Computed values

We ran r2SCAN+rVV10 on the reaction AlCH3(g) + H* → AlH(CH3)* (insertion in a surface bond) at a surface Si atom on 4H-SiC(11-20):H surface (1.07 nm² cell) (remark: charges from the smooth valence density) and found that its total Bader charge of the atoms that came from the gas (at the transition state) is 0.80 e and its total Bader charge of the atoms that came from the gas (with the products adsorbed) is 1.32 e.
We ran r2SCAN+rVV10 on the reaction Zn(C2H5)2(g) → ZnC2H5* + C2H5* (dissociative adsorption; ZnC2H5 goes to the P atom and C2H5 to the In atom) at two top atoms that face each other across a trough (bare In and bare P) on clean InP(110) (1.47 nm² cell) (remark: charges from the smooth valence density) and found that its total Bader charge of the atoms that came from the gas (at the transition state) is 0.02 e and its total Bader charge of the atoms that came from the gas (with the products adsorbed) is 0.02 e.
When the etch step *GaBr + Br2(g) → *GaBr-Br + Br (on 1 As), where Br is shared with Ga (Br2 splitting its Br-Br bond; once the site has reacted with 1 Br2) on uncovered GaAs (110) crystal face (1.35 nm² cell) is calculated with r2SCAN+rVV10 (remark: charges from the smooth valence density), the total Bader charge of the atoms that came from the gas (with the products adsorbed) is -0.86 e.
We ran r2SCAN+rVV10 on the etch step (*O)3SnF + HF(g) → (*O)2SnF2···*OH (HF adding across the Sn-O back bond; Sn in place of the reacting Si atom) on α-cristobalite SiO2(101) with 4.9 single silanols per nm² (1.63 nm² cell) (remark: the product has a lower form; charges from the smooth valence density) and found that its total Bader charge of the atoms that came from the gas (with the products adsorbed) is 0.00 e.